Simulation summary

| Crystal | Space group | System | experimental value | Functional | E<sub>f</sub> [eV per atom] |
|---|---|---|---|---|---|
| OsLuGe | Pnma | - | - | r²SCAN | -0.6 |
| GdLiOSe | P4/nmm | - | - | r²SCAN | -2.6 |
| Co<sub>2</sub>CaSi<sub>2</sub> | I4/mmm | - | - | GGA-PBE | -0.6 |
| La2IrSn | I4/mmm | - | - | r2SCAN+rVV10 | -0.6 |
| CuPbBr<sub>3</sub> | Cmcm | - | - | r2SCAN+rVV10 | -0.7 |
| Rh<sub>4</sub>CaCsGe<sub>4</sub> | P4/mmm | - | - | r²SCAN | -0.7 |
| Li8HgCd3Cl16 | Pm | - | - | r2SCAN+rVV10 | -1.7 |
| BaNiS2 | P4/nmm | - | - | GGA-PBE | -1.2 |
| IrTi | Cmcm | - | - | GGA-PBE | -0.8 |
| V<sub>2</sub>MgSr<sub>3</sub>O<sub>9</sub> | P-3m1 | - | - | r²SCAN | -3.0 |
| HfTeS | Pnma | - | - | r²SCAN | -1.4 |
| Re<sub>4</sub>ZrCe | P-3m1 | - | - | GGA-PBE | -0.2 |
| RbTa₂AsS₂ | #194 | nonmagnetic calculation | - | r2SCAN+rVV10 | -1.1 |
| TiFeTe | F-43m | - | - | r2SCAN+rVV10 | -0.4 |
| RaNi2As2 | I4/mmm | - | - | r²SCAN | -0.7 |
| fcc Cs | - | ISPIN = 1 | - | r2SCAN+rVV10 | 0.0 |
| Mo2C | Pbcn | - | formation enthalpy -52.3 kJ/mol (orthorhombic, 298 K) | r²SCAN | -0.1 |
| Al<sub>2</sub>CO | I-42d | - | - | HSE06+D3 | -1.3 |
| LiAlC<sub>2</sub>O<sub>6</sub> | R-3 | - | - | HSE | -2.0 |
| SrHCl | P4/nmm | - | - | r²SCAN | -1.8 |
| RbNdTe4 | P4/nbm | - | - | r2SCAN+rVV10 | -1.1 |
| Cu<sub>3</sub>RbS<sub>2</sub> | C2/m | - | - | r²SCAN | -0.6 |
| Al<sub>4</sub>ThTb | F-43m | - | - | r²SCAN | -0.5 |
| LuSI | Pmmn | - | - | r2SCAN+rVV10 | -2.0 |